PBEsol gives cubic PdAl (110) in P2_13 (slab thickness = 10.3 Å) (remark: doubtful) a density of states within about 0.2 eV of the Fermi level of 0.431 states/eV per atom. r²SCAN+SOC gives tetragonal HfCuGe2 (100) in P4/nmm (slab thickness = 5.6 Å) a density of states within about 0.2 eV of the Fermi level of 0.592 states/eV per atom. r2SCAN predicts that a (101)-oriented film of Ag6Al (approximately 9 Å thick, {771} in cubic notation, with zinc replacing the outermost silver) has a density of states within about 0.2 eV of the Fermi level of 0.303 states/eV per atom. r²SCAN+SOC predicts that rhombohedral Mg3Au2Ag2 (11-20) in R-3m (slab thickness = 9.2 Å) (remark: doubtful) has a density of states within about 0.2 eV of the Fermi level of 0.288 states/eV per atom. HISS predicts that tetragonal Mn2AlSi (110) in P4/mmm (slab thickness = 4.1 Å) has a density of states within about 0.2 eV of the Fermi level of 0.264 states/eV per atom, a spin polarisation near the Fermi level of -15.12 % and a largest spin moment on one atom of 4.023 μB. HISS gives tetragonal BaMn2Ge2 (101) in I4/mmm (slab thickness = 11.5 Å) a density of states within about 0.2 eV of the Fermi level of 0.230 states/eV per atom, a spin polarisation near the Fermi level of 77.57 % and a largest spin moment on one atom of 4.105 μB. LDA predicts that InGaAsSb in P4mm has a density of states within about 0.2 eV of the Fermi level of 0.373 states/eV per atom and a mean Fermi velocity of 8.019 10⁵ m/s. BEEF-vdW predicts that rhombohedral Ru4Ir (10-11) in R-3m (slab thickness = 4.6 Å) has a density of states within about 0.2 eV of the Fermi level of 1.319 states/eV per atom. BLYP predicts that monoclinic Ni7In3 (100) in C2/m (slab thickness = 19.5 Å) has a density of states within about 0.2 eV of the Fermi level of 0.935 states/eV per atom. PBEsol gives ZrPd2Cu in I4/mmm a density of states within about 0.2 eV of the Fermi level of 0.384 states/eV per atom, a mean Fermi velocity of 5.223 10⁵ m/s, a shear modulus (Hill average) of 68.29 GPa, a Young's modulus (Hill average) of 181.8 GPa, an elastic constant C11 of 229.3 GPa and an elastic constant C12 of 161.3 GPa. optB86b-vdW gives cubic InNiSb in F-43m a density of states within about 0.2 eV of the Fermi level of 0.377 states/eV per atom and a mean Fermi velocity of 7.500 10⁵ m/s. rMS-RPBEl predicts that the (110) surface of LiCu2Si in Fm-3m (8.0 Å film) has a density of states within about 0.2 eV of the Fermi level of 0.307 states/eV per atom. vdW-DF2 predicts that a (110) film of AuAg8 (about 12 Å thick ({100} on the underlying cubic axes), with Cd for the outermost Ag) has a density of states within about 0.2 eV of the Fermi level of 0.305 states/eV per atom. r2SCAN predicts that a (110)-oriented film of TiIrO4 (thickness ≈ 9 Å, indexed as {100} in the underlying tetragonal cell) has a density of states within about 0.2 eV of the Fermi level of 0.468 states/eV per atom. optB88-vdW predicts that tetragonal Ca2PtAu (110) in P4/mmm (slab thickness = 12.4 Å) (remark: doubtful) has a density of states within about 0.2 eV of the Fermi level of 0.443 states/eV per atom. r²SCAN+rVV10 gives orthorhombic La3Co (001) in Pnma (slab thickness = 9.7 Å) a density of states within about 0.2 eV of the Fermi level of 1.325 states/eV per atom. rev-vdW-DF2 predicts that hexagonal Sc6RhAs2 in P-62m has a density of states within about 0.2 eV of the Fermi level of 1.370 states/eV per atom. r2SCAN gives the (001) surface of Y2AgSe in Cmcm (6.2 Å film) a density of states within about 0.2 eV of the Fermi level of 0.804 states/eV per atom. LDA gives tetragonal IrRh2Pt (110) in P4/mmm (slab thickness = 3.8 Å) a density of states within about 0.2 eV of the Fermi level of 2.015 states/eV per atom. r²SCAN+SOC predicts that orthorhombic TiTa in Cmmm has a density of states within about 0.2 eV of the Fermi level of 1.564 states/eV per atom. r2SCAN predicts that trigonal Sc3NiAu2 (10-10) in P-3m1 (slab thickness = 8.0 Å) has a density of states within about 0.2 eV of the Fermi level of 0.652 states/eV per atom. MVS gives orthorhombic Mg5Au6Ga (001) in Immm (slab thickness = 20.8 Å) a density of states within about 0.2 eV of the Fermi level of 0.243 states/eV per atom. r²SCAN+rVV10 gives tetragonal Sr2PdGa10 (101) in I4/mmm (slab thickness = 8.6 Å) a density of states within about 0.2 eV of the Fermi level of 0.391 states/eV per atom. r2SCAN predicts that the (100) surface of V3W3Mo2 in Immm (4.6 Å film) has a density of states within about 0.2 eV of the Fermi level of 1.000 states/eV per atom.